DFT results

At the DFT (r2SCAN) level, Ru2HfSi (No. 225) shows a Ru-projected mean phonon frequency of 198 1/cm, a Hf-projected mean phonon frequency of 156 1/cm and a Si-projected mean phonon frequency of 265 1/cm.
At the r2SCAN+U level, CaZnNiF6 (No. 102) shows a Ca-projected mean phonon frequency of 244 1/cm, a Zn-projected mean phonon frequency of 186 1/cm, a Ni-projected mean phonon frequency of 228 1/cm and a F-projected mean phonon frequency of 282 1/cm.
According to DFT (r2SCAN), perovskite BaHfS3 has a Ba-projected mean phonon frequency of 76 1/cm, a Hf-projected mean phonon frequency of 113 1/cm and a S-projected mean phonon frequency of 218 1/cm.
According to r2SCAN+U, inverse spinel NiGa2O4 (No. 74) has a Ni-projected mean phonon frequency of 251 1/cm, a Ga-projected mean phonon frequency of 243 1/cm and an O-projected mean phonon frequency of 484 1/cm.
At the DFT (r2SCAN) level, Sr2La2O5 (No. 64) shows a Sr-projected mean phonon frequency of 137 1/cm, a La-projected mean phonon frequency of 141 1/cm and an O-projected mean phonon frequency of 309 1/cm.
At the DFT (r2SCAN) level, Ag6ZnF8 (No. 148) shows an Ag-projected mean phonon frequency of 85 1/cm, a Zn-projected mean phonon frequency of 189 1/cm and a F-projected mean phonon frequency of 223 1/cm.
According to DFT (r2SCAN), monoclinic wolframite-type CuWO4 has a Cu-projected mean phonon frequency of 198 1/cm, a W-projected mean phonon frequency of 191 1/cm and an O-projected mean phonon frequency of 477 1/cm.
According to r2SCAN+rVV10, K4EuP2S8 (No. 72) has a K-projected mean phonon frequency of 102 1/cm, a Eu-projected mean phonon frequency of 81 1/cm, a P-projected mean phonon frequency of 413 1/cm and a S-projected mean phonon frequency of 223 1/cm.
According to DFT (r2SCAN), ZnAl2Se3S (No. 1) has a Zn-projected mean phonon frequency of 142 1/cm, an Al-projected mean phonon frequency of 319 1/cm, a Se-projected mean phonon frequency of 153 1/cm and a S-projected mean phonon frequency of 257 1/cm.
According to r2SCAN+rVV10, Pt2SeS3 (C2/m) has a Pt-projected mean phonon frequency of 153 1/cm, a Se-projected mean phonon frequency of 184 1/cm and a S-projected mean phonon frequency of 295 1/cm.
At the r2SCAN+U level, V2O2F3 (No. 2) shows a V-projected mean phonon frequency of 313 1/cm, an O-projected mean phonon frequency of 448 1/cm and a F-projected mean phonon frequency of 308 1/cm.
According to DFT (r2SCAN), SrAu3In3 (No. 59) has a Sr-projected mean phonon frequency of 89 1/cm, an Au-projected mean phonon frequency of 73 1/cm and an In-projected mean phonon frequency of 105 1/cm.